Computed values

| Crystal | System | Functional | Remark | Result |
|---|---|---|---|---|
| superlattice of alternating (100) layers of anatase TiO2 and ZrO2 | C2/m symmetry, alternating blocks of 2 and 1 cation planes, mechanically free | DD-PBE0 on r²SCAN+rVV10 geometries | not checked against measurements | theoretical band gap 3.91 eV |
| rutile TiO2 | (110) film strained 50% of the way to the lattice of IrO2, space group Cmm2 | LDA | not checked against measurements | theoretical band gap 1.91 eV |
| wurtzite GaN with Be on 6.25% of the cation sites and compensating vacancies on 2.08% of the N sites | stress-free, one quasi-random Ga45Be3N47 cell | HSE06 on r²SCAN+rVV10 geometries | this method missed its lab check | theoretical band gap (counting any defect levels) 2.11 eV |
| antipolar orthorhombic Pbca ZrO2 | 0% biaxial strain relative to the polar phase's (001) plane, lowest-energy orientation for this phase | HSE06 on r²SCAN+rVV10 geometries | not checked against measurements | theoretical band gap 5.50 eV |
| rutile TiO2 | P1 phase, (101) film, biaxial strain of +1% | HSE06 on r²SCAN+rVV10 geometries | not checked against measurements; its symmetry isn't settled | theoretical band gap 3.41 eV |
| 8-formula-unit BaTiO3 perovskite supercell with 5 Ca substituted for Ba | one quasi-random cell, stress-free, space group Pmm2 | r²SCAN+rVV10 | not checked against measurements | theoretical band gap 2.38 eV |
| C-doped monoclinic ZrO2 (P21/c) with 12.5% of cation sites substituted | 0 GPa, Zr28C4O64 quasirandom supercell, single configuration | HSE06 | not checked against measurements | theoretical band gap (counting any defect levels) 4.41 eV |
| vacancy-compensated La-doped Pca2₁ ZrO2 (La on 6.25% of cation sites, vacancies on 1.56% of O sites) with the dopants filling adjacent cation planes normal to b in turn | free of stress, Zr30La2O63 per cell, coherent 180° polarization switching through the tetragonal (t) phase | HSE06 on r²SCAN+rVV10 geometries | - | theoretical band gap (at the transition state) 5.21 eV |
| tetragonal (P42/nmc) phase of Hf0.5Zr0.5O2 doped with Sr on 6.25% of cation sites, with 3.12% of the O sites vacant for charge compensation | epitaxial constraint: polar phase (111), biaxial strain +2%, orientation of lowest energy for this phase, 1 SQS, Hf15Zr15Sr2O62 | HSE06 on r²SCAN+rVV10 geometries | not checked against measurements; the tetragonal cell is distorted, and is tetragonal only on average | theoretical band gap (counting any defect levels) 5.39 eV |
| wurtzite GaN containing 8.33 at.% gadolinium relative to total cations | (0001) layer under equibiaxial strain of +3%, one Ga44Gd4N48 special quasi-random cell, domain-wall-free polarity inversion through the h-BN-like layered structure | HSE06 on r²SCAN+rVV10 geometries | 4f levels left out | theoretical band gap (at the transition state) 2.60 eV |
| t-phase ZrO2 (space group P42/nmc) with 6.25 cation% Ge | 0 GPa, Zr30Ge2O64 quasirandom supercell, single configuration | r²SCAN+rVV10 | not checked against measurements | theoretical band gap (counting any defect levels) 4.63 eV |
| wurtzite Al0.67Sc0.33N containing 8.33 at.% boron relative to total cations | (0001) layer under equibiaxial strain of -3%, one Al28Sc16B4N48 special quasi-random cell, domain-wall-free polarity inversion through the h-BN-like layered structure | HSE06 on r²SCAN+rVV10 geometries | - | theoretical band gap (at the transition state) 3.00 eV |
| tetragonal (P42/nmc) HfO2 with Ta on 3.12% of the cation sites and N on 1.56% of the anion sites | stress-free, one quasi-random Hf31TaO63N cell | PBEsol | not checked against measurements; the tetragonal cell is distorted, and is tetragonal only on average | theoretical band gap (counting any defect levels) 3.93 eV |
| a parallel bilayer of PtS2 on H-MoTe2 in AbA BcA stacking | sites lettered from the bottom, anions in capitals, strained to a common lattice | LDA | not checked against measurements | theoretical band gap 0.83 eV |
| (Ca, Si)-codoped w-AlN with Ca on 12.5% and Si on 12.5% of cation sites | 0 GPa, Al36Ca6Si6N48 quasirandom supercell, single configuration | r²SCAN+rVV10 | the same calculation in HSE06 missed its lab check | theoretical band gap (counting any defect levels) 2.99 eV |
| polar orthorhombic (Pca21) Hf0.5Zr0.5O2 with Lu on 3.12% of the cation sites and Ta on 3.12% of the cation sites | stress-free, one quasi-random Hf15Zr15LuTaO64 cell, uniform polarization reversal with the polar and spacer layers swapping roles | HSE06 on r²SCAN+rVV10 geometries | another path to the same state is lower | theoretical band gap (at the transition state) 5.78 eV |
| tetragonal (P42/nmc) phase of HfO2 doped with Al on 6.25% of cation sites, with 1.56% of the O sites vacant for charge compensation | epitaxial constraint: polar phase (001), biaxial strain -3%, orientation of lowest energy for this phase, 1 SQS, Hf30Al2O63 | r2SCAN | not checked against measurements; the tetragonal cell is distorted, and is tetragonal only on average | theoretical band gap (counting any defect levels) 4.71 eV |
| Y,F-codoped polar orthorhombic ZrO2 (Pca2₁) with Y on 12.5% of cation sites and F on 6.25% of anion sites | stress-free boundary conditions, one quasirandom Zr28Y4O60F4 simulation cell, whole-cell polarization switching that swaps polar and spacer layers | HSE06 on r²SCAN+rVV10 geometries | - | theoretical band gap (at the transition state) 5.49 eV |
| polar o-ZrO2 with 3.12% of the cations replaced by Ba and 1.56% of the O sites left vacant as compensation | Zr31BaO63 SQS (one configuration), (111) film strained biaxially by 0%, collective polarization reversal with role reversal of polar and spacer layers | HSE06 on r²SCAN+rVV10 geometries | - | theoretical band gap (at the transition state) 5.36 eV |
| TiO2 (rutile phase, 8-f.u. supercell, 1 Ti replaced with Si) | C2 phase, (001) film, biaxial strain of +2% | DD-PBE0 on r²SCAN+rVV10 geometries | not checked against measurements | theoretical band gap 3.33 eV |
| polar orthorhombic (Pca21) HfO2 | (001) film, equibiaxial strain +3% (tensile positive) | HSE06 on r²SCAN+rVV10 geometries | not checked against measurements | theoretical band gap 6.18 eV |
| gadolinium and niobium co-doped ZrO2, antipolar orthorhombic phase (Pbca), at 3.12% and 3.12% of cation sites, respectively | 0 GPa, Zr30GdNbO64 quasirandom supercell, single configuration | PBEsol | not checked against measurements; 4f levels left out | theoretical band gap (counting any defect levels) 3.21 eV |
| Al0.75Sc0.25N in the NaCl (B1) structure containing 12.5% boron on the metal sites | 0 GPa, Al30Sc12B6N48 quasirandom supercell, single configuration | HSE06 on r²SCAN+rVV10 geometries | this method missed its lab check | theoretical band gap (counting any defect levels) 3.20 eV |
| Ba-doped m-HfO2 (P21/c), 9.38 cat% Ba, with 4.69% compensating O vacancies | 0 GPa, Hf29Ba3O61 quasirandom supercell, single configuration | HSE06 on r²SCAN+rVV10 geometries | not checked against measurements | theoretical band gap (counting any defect levels) 4.89 eV |